compound; symmetry; case; method; result
LaRhPd2Al4; R-3m; neutral Pd-on-Rh antisite, 32-atom cell, from the pure elements; PET-OMat-S (machine-learned potential); formation energy 0.42 eV
HfPtSi (hafnium platinum silicide); Pnma, no. 62; Ag_Hf, 1-in-8 replacement; MACE-MPA-0+D3(BJ) (machine-learned potential); energy of substitution 2.93 eV